First-principles data

Calculations on the Li–Cr pair (neutral atoms, isolated) (lowest-energy state found, separate α and β spatial orbitals) with scalar-relativistic r²SCAN yield a Nα − Nβ at R = 0.07 Å of 3, a Nα − Nβ at R = 0.1 Å of 3, a Nα − Nβ at R = 0.125 Å of 3, a Nα − Nβ at R = 0.15 Å of 3, a Nα − Nβ at R = 0.2 Å of 3 and a Nα − Nβ at R = 0.25 Å of 3.
With scalar-relativistic ωB97M-V, we obtain for an isolated pair of neutral O and Lu atoms (lowest electronic state found, spin-unrestricted) (remark: unlike r2SCAN's) a Nα − Nβ at R = 0.4 Å of 1 and a Nα − Nβ at R = 0.6 Å of 1.
With scalar-relativistic r²SCAN, we obtain for an isolated pair of neutral He and Ru atoms (lowest electronic state found, spin-unrestricted) (remark: spin-contaminated, so the true ground state's may differ) a Nα − Nβ at R = 0.2 Å of 0.00.
Calculations on the Mn–Sr pair (neutral atoms, isolated) (lowest-energy state found, separate α and β spatial orbitals) with scalar-relativistic Hartree-Fock (remark: unlike r2SCAN's) yield a Nα − Nβ at R = 2.8 Å of 7 and a Nα − Nβ at R = 3 Å of 7.
Calculations on the Al–Hf pair (neutral atoms, isolated) (lowest-energy state found, separate α and β spatial orbitals) with scalar-relativistic r²SCAN yield a Nα − Nβ at R = 0.6 Å of 3, a Nα − Nβ at R = 0.7 Å of 1, a Nα − Nβ at R = 0.8 Å of 1, a Nα − Nβ at R = 0.9 Å of 3, a Nα − Nβ at R = 1 Å of 5 and a Nα − Nβ at R = 1.1 Å of 5.
Calculations on the Zn–Sn pair (neutral atoms, isolated) (lowest-energy state found, separate α and β spatial orbitals) with scalar-relativistic r²SCAN yield a Nα − Nβ at R = 0.3 Å of 2, a Nα − Nβ at R = 0.4 Å of 0.00, a Nα − Nβ at R = 0.45 Å of 0.00, a Nα − Nβ at R = 0.5 Å of 0.00, a Nα − Nβ at R = 0.6 Å of 0.00 and a Nα − Nβ at R = 0.7 Å of 0.00.
Calculations on the Zn–Xe pair (neutral atoms, isolated) (lowest-energy state found, separate α and β spatial orbitals) with scalar-relativistic r²SCAN yield a Nα − Nβ at R = 2.4 Å of 0.00, a Nα − Nβ at R = 2.6 Å of 0.00, a Nα − Nβ at R = 2.8 Å of 0.00, a Nα − Nβ at R = 3 Å of 0.00, a Nα − Nβ at R = 3.25 Å of 0.00 and a Nα − Nβ at R = 3.5 Å of 0.00.
Calculations on an isolated pair of neutral Ti and Se atoms (lowest electronic state found, spin-unrestricted) with scalar-relativistic r²SCAN yield a Nα − Nβ at R = 2 Å of 2.
With scalar-relativistic r²SCAN, we obtain for the Co–Cd pair (neutral atoms, isolated) (lowest-energy state found, separate α and β spatial orbitals) a Nα − Nβ at R = 0.7 Å of 1, a Nα − Nβ at R = 0.8 Å of 1, a Nα − Nβ at R = 1.1 Å of 3, a Nα − Nβ at R = 1.3 Å of 1, a Nα − Nβ at R = 1.4 Å of 1 and a Nα − Nβ at R = 1.8 Å of 3.
Calculations on the I–Ta pair (neutral atoms, isolated) (lowest-energy state found, separate α and β spatial orbitals) with scalar-relativistic PBE0 (remark: unlike r2SCAN's) yield a Nα − Nβ at R = 0.45 Å of 2, a Nα − Nβ at R = 1.5 Å of 2, a Nα − Nβ at R = 1.6 Å of 2, a Nα − Nβ at R = 1.8 Å of 2 and a Nα − Nβ at R = 2 Å of 2.
With scalar-relativistic MP2, we obtain for the S–Cl pair (neutral atoms, isolated) (lowest-energy state found, separate α and β spatial orbitals) (remark: unlike r2SCAN's) a Nα − Nβ at R = 0.7 Å of 1.
Calculations on the Ni–Se pair (neutral atoms, isolated) (lowest-energy state found, separate α and β spatial orbitals) with scalar-relativistic MP2 (remark: unlike r2SCAN's) yield a Nα − Nβ at R = 1.4 Å of 0.00, a Nα − Nβ at R = 1.5 Å of 0.00 and a Nα − Nβ at R = 1.6 Å of 0.00.